Computed values

Task: estimate the GGA-PBEsol result for C substituting for N (next to 4 In and 2 Sc) in ScIn3N4 in Pm-3m (25% C).
Answer: length of lattice vector a 4.635 Å, mean dopant–neighbour distance over the 6 closest atoms 2.318 Å and relative variation of the volume per atom 2.023 %

Task: estimate the PBE+D3(BJ) result for substitutional Cl on the S site (site 5 of 5) in trigonal Sn$_{3}$S$_{5}$Se in P3m1, trigonal (1 in 20).
Answer: length of lattice vector a 3.706 Å, length of lattice vector c 17.60 Å, mean dopant–neighbour distance over the 3 closest atoms 2.758 Å and relative variation of the volume per atom 0.433 %